DFT results

Compound  System  Functional  Remark  Result
Si→Ge substitution at the CoSi2(001)/Si(001) interface (7-fold coordination model)  0.84·10¹⁴ at./cm²  r²SCAN  the contact is strongly strained; an idealized interface; this method failed its lab check  E_seg (from bulk Si) -0.02 eV; segregation energy E_seg from the CoSi2 interior -0.69 eV
Li_i at the SiO2/Si(001) interface (graded interface model)  1.69·10¹⁴ at./cm²  r²SCAN  a lone dopant may differ; an idealized interface; this method failed its lab check  E_seg (from bulk Si) -1.10 eV
TiSi(010)/Si(110) junction with Pd replacing Ti at the interface  0.8·10¹⁴ at./cm²  r²SCAN  another sort of site lies lower; a nearly equal site gives another shift; the contact is strongly strained; an idealized interface; this method failed its lab check  segregation energy E_seg from the TiSi interior -0.80 eV
(110)-oriented WSi2 contact on (001)-oriented silicon, with bismuth substituted for silicon at the interface  0.56·10¹⁴ at./cm²  r²SCAN  the reference site may not be converged; an idealized interface; this method failed its lab check  E_seg (from bulk Si) -0.85 eV; segregation energy E_seg from the WSi2 interior -3.71 eV
Ga in place of Si at the interface of ScSi(010) on Si(001)  1.69×10¹⁴ per cm²  r²SCAN  the reference site may not be converged; a lone dopant may differ; an idealized interface; this method failed its lab check  E_seg (from bulk Si) -1.13 eV; segregation energy E_seg from the ScSi interior -0.76 eV; impurity energy in bulk ScSi relative to bulk silicon -0.36 eV
magnesium substituted for germanium or silicon at the interface of Si0.5Ge0.5 grown on Si(111)  1.95·10¹⁴ at./cm²  r²SCAN  the alloy is an ordered stand-in  E_seg (from bulk Si) -0.49 eV; segregation energy E_seg from the Si0.5Ge0.5 interior 0.04 eV; impurity energy in bulk Si0.5Ge0.5 relative to bulk silicon -0.54 eV
(001)-oriented MoSi2 contact on (110)-oriented silicon, with bismuth substituted for silicon at the interface  1.59·10¹⁴ at./cm²  r²SCAN  the contact is strongly strained; the reference site may not be converged; an idealized interface; this method failed its lab check  E_seg (from bulk Si) -1.05 eV; segregation energy E_seg from the MoSi2 interior -2.86 eV; impurity energy in bulk MoSi2 relative to bulk silicon 1.81 eV
interstitial Cl at the SiO2/Si(001) interface, abrupt model  0.42·10¹⁴ at./cm²  r²SCAN  another sort of site lies lower; a nearly equal site gives another shift; an idealized interface; this method failed its lab check  E_seg (from bulk Si) -1.68 eV
aluminum impurity on the Si site at the C49 TiSi2(021)/Si(110) interface  1.19·10¹⁴ at./cm²  HSE  the contact is strongly strained; the reference site may not be converged; an idealized interface; the same calculation in r2SCAN failed its lab check  E_seg (from bulk Si) -1.41 eV; segregation energy E_seg referenced to C49-TiSi2 bulk (negative = favors interface) -0.13 eV; E_seg(from bulk Si) − E_seg(from bulk C49-TiSi2) -1.28 eV
Cu as an interstitial at the interface of In0.5Al0.5As on InP(001)  1.43×10¹⁴ per cm²  HSE  -  segregation energy E_seg from the InP interior -0.01 eV; segregation energy E_seg from the In0.5Al0.5As interior 0.03 eV; E(dopant in In0.5Al0.5As) − E(dopant in InP) -0.04 eV
Cl as an interstitial at the interface of NiSi(101) on Si(111)  1.95×10¹⁴ per cm²  r²SCAN  another sort of site lies lower; a lone dopant may differ; an idealized interface; this method failed its lab check  E_seg (from bulk Si) -2.23 eV; segregation energy E_seg from the NiSi interior -4.54 eV; impurity energy in bulk NiSi relative to bulk silicon 2.31 eV; change in n-type Schottky barrier height (doped − undoped) 0.21 eV
Ti in place of Ni at the interface of NiSi(100) on Si(111)  1.3×10¹⁴ per cm²  HSE  another sort of site lies lower; the contact is strongly strained; an idealized interface; the same calculation in r2SCAN failed its lab check  segregation energy E_seg from the NiSi interior -0.61 eV